First-principles data

* aqueous conversion of [SnF(OH)(H2O)2] (seesaw, singlet) to [SnF(OH)(H2O)] (trigonal pyramidal, singlet), water in the balanced reaction taken as liquid: PBE0-D3(BJ)/SMD//B3LYP-D4 with no outer waters (remark: not checked against measurements) standard Gibbs energy change at 25 °C -8.3 kJ/mol
* H-passivated Si(100)-(2×1), each dimer atom bonded to one H, reaction Si-H* + SiMe3Cl → Si-SiMe3* + HCl (ligand exchange on a hydrogen-ended surface), 1.18 nm² simulation cell: transition-state theory on rev-vdW-DF2//r2SCAN+rVV10 (remark: not checked against measurements) log10 of the rate constant of crossing the barrier in s⁻¹ (from the adsorbed state, 300 °C) -2.5, log10 of the rate constant of crossing the barrier in s⁻¹ (from the adsorbed state, 400 °C) -0.3
* gaseous LaCl2(NH3), name: amminedichlorolanthanum: ωB97M-V//ωB97X-D3(BJ) (remark: not checked against measurements) adiabatic ionization energy 5.09 eV
* chlorine-on-oxygen substitutional defect in InGaZnO4 (amorphous, 3 K/ps cooling), charge -1, as a chloride ion, with two electrons trapped near it, with Cl bonded to In at 2.50 Å, Zn at 2.55 Å, In at 2.60 Å, In at 2.77 Å: r2SCAN meta-GGA (remark: a learned potential made the glass; in a larger cell the conduction band may take its electrons) highest harmonic wavenumber of the defect's atoms, with the host held 286 cm-1, Bader charge of that Cl -0.63 e
* Ru_2 on α-cristobalite SiO2(101) with 4.9 F/nm², unreacted adsorbed state: DFT (PBEsol) (remark: the same calculation in r2SCAN+rVV10 missed its lab check; rests on an intact structure that is metastable against reacting with the surface) energy of the heaped or upright form less the flat-lying form -0.01 eV
* Ge, Co at a substitutional site, total magnetization (μB): 2 for q = -1, 3 for q = -2: DD-r2SCAN (remark: depends on the cell's size; this level is far from its measurements; from an extrapolated curve; such barriers missed their lab check, and real ones can be far lower) classical capture barrier from the configuration-coordinate curves (hole capture at charge -2) 1.04 eV
* amorphous In-Ga-Zn oxide (In:Ga:Zn = 1:3:2), O atom (bonded to 1 In and 2 Ga; 2.70 Å from the defect) at interstitial H (charge -1; as H on metal; nearest metals In at 1.8 Å, Ga at 2.7 Å, Ga at 2.7 Å, Zn at 2.8 Å and Zn at 2.9 Å): r2SCAN meta-GGA (remark: such values missed their lab check; a learned potential made the glass; usually not the lowest form at this charge) quadrupole coupling C_Q of ¹⁷O 5.69 MHz, field-gradient asymmetry η 0.05
* C in the symmetric tilt Σ3(111)/[1-10] GB of fcc Ir, one segregated atom for every 0.77 nm² of boundary: r2SCAN meta-GGA (remark: not checked against measurements) free-surface segregation energy from an interstitial site in bulk Ir (negative if bound) (solute left where the cleavage finds it) -0.67 eV